DFT results

1. MgAl2S2Se2 [R-3m], I substituting for Se, under -2.4% of biaxial strain in the (0001) plane (on the ordered crystal's own axes), 12.5% I: r²SCAN+D3(BJ) M_tot per cell 1 μ_B, max. atomic spin moment ms 0.053 μ_B
2. ordered GaSe0.875S0.125, neutral antisite Ga on the Se sublattice (GaSe) (site 3 of 3) in a sheet, simulation box of 32 atoms: PBE+D3 (remark: doubtful) M_tot per cell 0.328 μ_B, max. atomic spin moment ms 0.090 μ_B